Computed values

| compound | system | functional | remark | formation energy of the added N, relative to N₂ at 0 K, uncorrected [eV] |
|---|---|---|---|---|
| w-Al₀.₆₇Sc₀.₃₃N(0001) capacitor (Pt(111) electrodes, shorted, V = 0) | 8 cation planes thick, ordered alloy with zigzag chains of the rarer cation, fcc Pt strained to fit the film, abrupt single-domain model, polarized from bottom to top, with one added N atom in the top electrode, one per 55 Å², neutral cell | spin-polarized r²SCAN+rVV10 on geometries relaxed without spin | not checked against measurements | 0.71 |